crystal  case  functional  remark  result
H* on Mo(321) with 7.2 pre-adsorbed CH3* per nm²  slab cell with a surface area of 1.11 nm²  RPBE//rev-vdW-DF2  the same calculation in rev-vdW-DF2 missed its lab check on clean surfaces; the search may have missed a lower arrangement of the layer  formation energy referenced to gas-phase H2 -0.58 eV; E_ads − E_ads(clean surface), positive if weaker 0.11 eV
Al(CH3CH(CH2)CH3)F adsorbed on Al-terminated Ni2Al3(10-11)  -  RPBE//rev-vdW-DF2  the same calculation in rev-vdW-DF2 missed its lab check  E_form using solid Al and CH4, HF and H2 gases as references 1.18 eV